{"formula": "SnTa3Te6", "sg": "P63/mcm", "xc": "r2SCAN+rVV10", "average Bader charge of Sn [e]": 0.76, "average Bader charge of Ta [e]": 1.22, "average Bader charge of Te [e]": -0.74}
{"formula": "ordered TiPtIn0.5Al0.5", "sg": "P-6m2", "xc": "r²SCAN", "maximum ρλ over the transport axes [×10⁻¹⁶ Ω m²]": 23.0}
{"formula": "RbLiSe", "sg": "P4/nmm", "xc": "r2SCAN+rVV10", "bulk modulus K [GPa]": 26}
{"formula": "Ba2PaAs3", "sg": "C2/m", "xc": "r2SCAN+rVV10", "Pa-site V_zz [×10²¹ V/m²]": 3.78, "asymmetry parameter of the electric field gradient at Pa": 0.18}
{"formula": "C18H20Au2N8", "sg": "P-1", "xc": "r2SCAN + spin-orbit coupling", "spin-splitting energy ΔE (VB) [meV]": 0.00, "valence-band spin-splitting constant [eV Å]": 0.00, "SOC-induced conduction-band spin splitting [meV]": 0.00, "linear spin-splitting coefficient of the conduction band [eV Å]": 0.00}
{"formula": "SrMgPd2", "sg": "R-3m", "xc": "r²SCAN", "ΔH_f [eV atom⁻¹]": -0.6}
{"formula": "ordered K0.25Li0.75PaO3", "sg": "Im-3", "xc": "r2SCAN shifted to the HSE06 gap + spin-orbit coupling", "photon energy at which the direct absorption coefficient reaches 10 μm⁻¹ [eV]": 5.68, "α_direct at λ = 589 nm [per μm]": 0.00, "ideal solar cell efficiency for a 0.5 μm thick absorber with direct absorption only [%]": 0.0}
{"formula": "TiNb4Rh5", "sg": "P4/mmm", "xc": "r²SCAN", "C11 [GPa]": 378, "C12 [GPa]": 120, "C13 [GPa]": 178, "C33 [GPa]": 372, "C44 [GPa]": 99.1, "C66 [GPa]": 34.9}
{"formula": "CsCu2Sc3Te6", "sg": "C2/m", "xc": "r2SCAN+rVV10", "Cs-site V_zz [×10²¹ V/m²]": 6.89, "asymmetry parameter of the electric field gradient at Cs": 0.70, "magnitude of C_Q(Cs) [MHz]": 0.572, "highest Cs NQR frequency [MHz]": 0.116, "Cu-site V_zz [×10²¹ V/m²]": 1.24, "asymmetry parameter of the electric field gradient at Cu": 0.70}
{"formula": "Sc2ZrNi4Ge2Si2", "sg": "Immm", "xc": "r²SCAN", "⟨ε_2^inter⟩ (800–2500 nm)": 29}
{"formula": "Li2PaSbO6", "sg": "R-3", "xc": "r2SCAN shifted to the HSE06 gap", "n_o(589 nm)": 1.93, "refractive index along the c axis at 589 nm": 1.99}
{"formula": "Ca2RuGa3", "sg": "P63/mmc", "xc": "r²SCAN", "Ca 3d PDOS at E_F (states/eV/Ca atom)": 0.34, "Ru 4d PDOS at E_F (states/eV/Ru atom)": 0.97, "Ga 4s PDOS at E_F (states/eV/Ga atom)": 0.029, "Ga 4p PDOS at E_F (states/eV/Ga atom)": 0.44}
{"formula": "La2Rh3", "sg": "Cmce", "xc": "r²SCAN", "La 5d PDOS at E_F (states/eV/La atom)": 0.44, "La 4f PDOS at E_F (states/eV/La atom)": 0.060, "Rh 4d PDOS at E_F (states/eV/Rh atom)": 1.00}
{"formula": "CaMn5Br12", "sg": "C2/m", "xc": "r2SCAN+U+rVV10", "V/N [Å³/atom]": 28}
{"formula": "Li2Ti2NiPdGa2", "sg": "P-4m2", "xc": "r²SCAN", "3d-projected electron count per Ti site in the occupied bands": 2.9, "occupied Ti 3d band center relative to the valence band maximum [eV]": -1.49, "3d-projected electron count per Ni site in the occupied bands": 8.8, "occupied Ni 3d band center relative to the valence band maximum [eV]": -2.19, "4d-projected electron count per Pd site in the occupied bands": 9.1, "occupied Pd 4d band center relative to the valence band maximum [eV]": -3.87}
{"formula": "Y3MgN", "sg": "Pmmm", "xc": "r²SCAN", "maximum ρλ over the transport axes [×10⁻¹⁶ Ω m²]": 72.6}
{"formula": "Zr6ZnN", "sg": "P-1", "xc": "r²SCAN", "C11 [GPa]": 195, "C12 [GPa]": 68.0, "C13 [GPa]": 59.9, "C22 [GPa]": 188, "C23 [GPa]": 64.9, "C33 [GPa]": 206}
{"formula": "Rb2Co3S4", "sg": "Ibam", "xc": "r²SCAN", "average Bader charge of Rb [e]": 0.82, "average Bader charge of Co [e]": 0.85, "average Bader charge of S [e]": -1.05}
{"formula": "Sr3Pd2Zn4", "sg": "C2/m", "xc": "r²SCAN", "C11 [GPa]": 64.8, "C12 [GPa]": 41.7, "C13 [GPa]": 30.8, "C22 [GPa]": 81.5, "C23 [GPa]": 40.8, "C33 [GPa]": 70.3}
{"formula": "C4H3ClO4", "sg": "P21/c", "xc": "r2SCAN+rVV10", "shortest H–O distance [Å]": 1.00, "shortest C–H distance [Å]": 1.08, "shortest C–O distance [Å]": 1.22, "C–C nearest-neighbor distance [Å]": 1.33, "shortest C–Cl distance [Å]": 1.71}
{"formula": "Y4AsTeSe2", "sg": "P2/m", "xc": "r2SCAN+rVV10", "λ at the reflectance dip [nm]": 550, "R_min at the reflectivity dip [%]": 15}
{"formula": "AmOF", "sg": "R-3m", "xc": "r²SCAN", "electron effective mass m_n* (density of states) [mₑ]": 13, "effective density of states at the conduction band edge at 300 K [cm^-3]": 1.1e+21, "energy offset of the next same-spin conduction band [eV]": 2.11, "hole effective mass [mₑ]": 14, "valence band DOS mass [mₑ]": 21, "effective density of states in the valence band at 300 K [cm^-3]": 2.4e+21}
{"formula": "Ba2CdBiSb", "sg": "Cmc21", "xc": "r2SCAN+rVV10", "Sb-site V_zz [×10²¹ V/m²]": -19.9, "asymmetry parameter of the electric field gradient at Sb": 0.68, "magnitude of C_Q(Sb) [MHz]": 261, "highest Sb NQR frequency [MHz]": 72.8}
{"formula": "CoMo2Sb2O10", "sg": "C2/c", "xc": "r2SCAN+U", "ΔH_f [eV atom⁻¹]": -1.7}
{"formula": "BaHf(BO3)2", "sg": "R-3", "xc": "HSE", "calculated band-gap energy [eV]": 6.6}
{"formula": "Ba8SrGa2", "sg": "C2/m", "xc": "r²SCAN", "Ba 5d PDOS at E_F (states/eV/Ba atom)": 0.59, "Sr 4d PDOS at E_F (states/eV/Sr atom)": 0.47, "Ga 4s PDOS at E_F (states/eV/Ga atom)": 0.015, "Ga 4p PDOS at E_F (states/eV/Ga atom)": 0.74}
{"formula": "YInI4", "sg": "C2/m", "xc": "HSE", "calculated band-gap energy [eV]": 1.9}
{"formula": "Li2IrSi3", "sg": "P63/mmc", "case": "193Ir Mössbauer spectrum", "xc": "r²SCAN", "Ir Mössbauer shift δ (w.r.t. Ir metal) [mm/s]": 0.35}
{"formula": "Ba2InGaO5", "sg": "Cmc21", "xc": "r²SCAN", "ΔH_f [eV atom⁻¹]": -2.4}
{"formula": "MnFePd4", "sg": "Cmmm", "xc": "r²SCAN", "Mn 3d PDOS at E_F (states/eV/Mn atom)": 0.18, "Fe 3d PDOS at E_F (states/eV/Fe atom)": 0.87, "Pd 4d PDOS at E_F (states/eV/Pd atom)": 0.24}
{"formula": "K4ThO4", "sg": "C2/m", "xc": "HSE", "calculated direct band gap [eV]": 2.74, "calculated E_g^SOC [eV]": 2.47, "calculated direct band gap with SOC [eV]": 2.63}
{"formula": "Ba2CaMg3", "sg": "P4/mmm", "xc": "r²SCAN", "remark": "metallic, and in good metals electrons carry most of the heat", "B/G": 1.62, "speed of longitudinal sound waves [km s⁻¹]": 3.51, "shear-wave speed c_s [km s⁻¹]": 2.04, "mean sound velocity v_m [km s⁻¹]": 2.27, "Debye temperature T_D [K]": 200, "amorphous limit of the lattice thermal conductivity [W/(m K)]": 0.37}